Simulation summary

We ran r2SCAN meta-GGA on an In atom (neighbours O at 2.08, 2.10, 2.26, 2.30 and 2.61 Å; H at 1.83 Å; nearest metal In at 3.44 Å; 1.83 Å from the defect) at interstitial H (charge -1; as H on metal; nearest metals In at 1.8 Å, In at 1.9 Å, Zn at 3.0 Å, In at 3.2 Å and Ga at 3.2 Å) in amorphous multicomponent oxide with In, Ga and Zn cations in a mole ratio of 3:2:1 (remark: not checked against measurements; a learned potential made the glass; usually not the lowest form at this charge; includes a lasting rearrangement of the glass; without the cell's charged background, about 0.2 eV higher per unit of positive charge; with the core hole its sign may differ) and found that its In 1s binding energy shift in the initial-state approximation, relative to the In mean in the pristine film is 0.36 eV and its In 1s BE shift (initial state only, same atom, defective minus pristine) is 0.24 eV. We ran HSE06 hybrid DFT on the hafnium–germanium complex (Hf$_{\mathrm{Al}}$–Ge$_{\mathrm{Al}}$) in Al1 N1 (charge +1, spin 1/2, about C1 symmetry, nucleus: Hf with 4 N at 2.02 to 2.08 Å, part of the defect, 2.89 Å from the atom with the most spin) (remark: this charge is never the stable one; the isotropic part lacks core polarization) and found that its ¹⁷⁷Hf principal hyperfine coupling constant (smallest in magnitude) is 35.2 MHz, its ¹⁷⁷Hf A-tensor eigenvalue of intermediate magnitude is 37.3 MHz and its ¹⁷⁷Hf HFC principal value A$_{ii}$ (greatest in magnitude) is 92.1 MHz.